Simulation summary

DFT-r2SCAN run on trigonal In9B (P-31m, No. 162) finished: magnetic moment per atom = 0.0 μ_B/atom
r²SCAN+rVV10 run on triclinic Sc3AsSe6 (P1, No. 1) finished: magnetic moment per atom = 0.0 μ_B/atom
DFT-r2SCAN run on tetragonal GaSc2Sr2BaLiAs2O5 (I-4m2, No. 119) finished: magnetic moment per atom = 0.0 μ_B/atom
r²SCAN+rVV10 run on orthorhombic SnBiLaO6 (Pna21, No. 33) finished: magnetic moment per atom = 0.0 μ_B/atom
r²SCAN+U run on rhombohedral MoLa3O6 (R-3, No. 148) (remark: the magnetic order is undecided) finished: magnetic moment per atom = 0.0 μ_B/atom
r²SCAN+U+rVV10 run on orthorhombic NbSnCoO6 (P21212, No. 18) finished: magnetic moment per atom = 0.0 μ_B/atom
DFT-r2SCAN run on cubic GaMn3C (Pm-3m, No. 221) finished: magnetic moment per atom = 0.0 μ_B/atom [lab value: saturation moment per atom 0.852 μB (cubic perovskite, ferromagnetic cubic phase)]
r²SCAN+U+rVV10 run on trigonal ZrMnPbO5 (P3m1, No. 156) (remark: the magnetic order is undecided) finished: magnetic moment per atom = 0.0 μ_B/atom
DFT-r2SCAN run on tetragonal Be2BaN2 (I4/mcm, No. 140) finished: magnetic moment per atom = 0.0 μ_B/atom
DFT-r2SCAN run on CoNi6Ga (P4/mmm) finished: magnetic moment per atom = 0.7 μ_B/atom
DFT-r2SCAN run on Ho2OsAl3 (P63/mmc) (remark: 4f moments left out) finished: magnetic moment per atom = 0.0 μ_B/atom
DFT-r2SCAN run on orthorhombic Fe4YSi2 (Pnnm, No. 58) finished: magnetic moment per atom = 1.3 μ_B/atom
DFT-r2SCAN run on cubic Mn4MoTa3 (Im-3m, No. 229) finished: magnetic moment per atom = 0.0 μ_B/atom
r²SCAN+rVV10 run on cubic SnHg2 (Fm-3m, No. 225) finished: magnetic moment per atom = 0.0 μ_B/atom
r²SCAN+rVV10 run on monoclinic RuBiO5 (C2/c, No. 15) finished: magnetic moment per atom = 0.0 μ_B/atom
DFT-r2SCAN run on triclinic AlIn3Cu4Se8 (P1, No. 1) finished: magnetic moment per atom = 0.0 μ_B/atom